Computed values

orthorhombic Ga1 In1 Pd4 Sc1 Zn1 (No. 71) by PBEsol => density of states within about 0.4 eV of the Fermi level 0.371 states/eV per atom, energy of mixing from ScPd4ZnGa2 and ScPd4ZnIn2 in the Immm structure 5.993 meV/atom
orthorhombic As2 Ga6 P3 Sb1 (No. 25) by LDA => calculated widest gap near the Fermi level 0.548 eV, calculated gap between filled and empty levels 0.548 eV
Zn5Se4Te (Imm2), neutral Li interstitial, 30-atom cell, from the pure elements by MACE-MPA-0 (machine-learned potential) => formation energy -0.27 eV
rhombohedral Al1 Li1 S2 (No. 160) by PBEsol => elastic constant C11 137.9 GPa, elastic constant C12 45.11 GPa, elastic constant C13 20.94 GPa, elastic constant C33 131.6 GPa, elastic constant C44 -0.02 GPa